When the (001) surface plane of B20 CrGe (9.4 Å thick) is calculated with DFT (LDA) (remark: doubtful), the work function φ is 4.54 eV.